Calculated properties

LAK on r2SCAN geometries run on low-density non-crystalline InGaZnO4 (mass density 5.53 g/cm³), O atom (bonded to 2 In and 2 Ga; 3.10 Å from the defect) at an O vacancy holding one H (charge +1; as H on metal; the missing O was bonded to 2 In and 1 Ga; nearest metals In at 2.0 Å, In at 2.2 Å, Ga at 2.9 Å, Ga at 3.1 Å and Zn at 3.2 Å) (remark: such values missed their lab check; a learned potential made the glass) finished: C_Q(¹⁷O) = 2.86 MHz